HSEsol predicts that Cu2HgSnTe3S (Cm) has a volume per atom of 27 Å³/atom.
r2SCAN meta-GGA predicts that Y4GaGe3 (Pmm2) has an electrical resistivity of a square nanowire 8 nm wide at 300 K (r2SCAN, with any SOC correction) of 21.6 uOhm cm, a Drude relaxation time at 300 K (r2SCAN, with any spin-orbit correction) of 12.0 fs, a ρ_ph(77 K) from Ziman's resistivity formula of 5.12 uOhm cm, a plasma energy ħω_p calculated with r2SCAN, including any SOC shift of 3.52 eV, a phonon-limited TCR at 300 K (r2SCAN, including any SOC correction) of 0.360 % per K and a ratio of worst-direction to best-direction resistivity in r2SCAN, after any SOC correction of 6.43.
r2SCAN+rVV10 predicts that the TeSe2(110) surface (C2) has a surface energy of 0.3 J m-2.
r2SCAN meta-GGA predicts that Sc5BS4 (I4/m) has a calculated density of 3.50 g/cm³, an energy relative to competing phases of 14 meV per atom, a cohesive energy of 5.68 eV atom⁻¹ and an electronic DOS g(E_F) of 0.31 per eV per atom.
r2SCAN meta-GGA gives BiInTa2O8 (P-1) a G-modulus of 69 GPa and a Young's modulus E of 180 GPa.
r2SCAN meta-GGA predicts that Ag2Cd (C2/c) (spin-orbit: if heavy) has an electrical resistivity of a square nanowire 8 nm wide at 300 K (r2SCAN, with any SOC correction) of 15.8 uOhm cm.
Boltzmann equation in r2SCAN, with Sc's mass set to 160 gives RbScO2 (R-3m) (temperature: 300, mass of: Sc, mass: 160.0) a relative coherence contribution to the lattice thermal conductivity at 300 K (BTE, r2SCAN, one element's mass changed) of 1.71 %, a four-phonon scattering fraction for heat-carrying modes at 300 K from the Boltzmann transport equation with r2SCAN and an altered atomic mass for one element of 12.0 %, a mean free path above which phonons carry half of the heat at 300 K (Boltzmann transport equation, r²SCAN, altered mass for one element) of 20.5 nm, a κ_ph,a (300 K, r2SCAN BTE, modified mass for one atomic species) of 10.53 W/mK, a phonon thermal conductivity along the b axis at T = 300 K from r²SCAN Boltzmann transport calculations with the mass of one atomic species modified of 10.53 W/mK and a r²SCAN Boltzmann transport lattice thermal conductivity κ_lat along c at 300 K with an artificial mass for one element of 5.80 W/mK.
r2SCAN+rVV10 predicts that Sn2SeS (P21/m) has a magnetic moment per atom of 0.0 μB per atom.